BiAs3Al4O12 (space group #160) by MACE-MPA-0 (machine-learned potential) => cell volume per atom 11.9 A^3/atom
Zn3Sb2P4 (space group #215) by GGA-PBE => cell volume per atom 24.2 A^3/atom
Pb2SSe (space group #10) by GGA-PBEsol => cell volume per atom 27.0 A^3/atom
GeCN2O (space group #9) by SevenNet-l3i5 (machine-learned potential) => cell volume per atom 10.0 A^3/atom